Computed values

With r2SCAN on HSE06 geometries, we obtain for La on Hf's site in HfO2 [Pca21] (charge +1, spin 1, about C1 symmetry, nucleus: O with 1 O at 2.08 Å and 4 Hf at 2.20 to 2.30 Å, 6.36 Å from the atom with the most spin) (remark: a lower, rearranged state exists; the defect's images may have set the spin's place; the electron may be partly the host's own; in a test radical the isotropic part was over 25% off the all-electron value) a ¹⁷O hyperfine coupling (A_xx + A_yy + A_zz)/3 of -40.8 MHz and an anisotropic ¹⁷O hyperfine coupling constant b (A∥ = a + 2b) of -30.1 MHz.
With PBEsol on HSE06 geometries, we obtain for an aluminum–tantalum defect pair (Al_Zr–Ta_Zr) in monoclinic zirconium oxide (charge -1, spin 1/2, about C1 symmetry, nucleus: O with 1 Ta at 2.02 Å and 2 Zr at 2.12 to 2.14 Å, 2.02 Å from the atom with the most spin) a ¹⁷O hyperfine coupling (A_xx + A_yy + A_zz)/3 of 2.58 MHz, an anisotropic ¹⁷O hyperfine coupling constant b (A∥ = a + 2b) of -2.15 MHz, a ¹⁷O quadrupolar coupling constant C_Q of -1.32 MHz and a net unpaired spin inside the atomic Voronoi polyhedron of 0.021 electrons.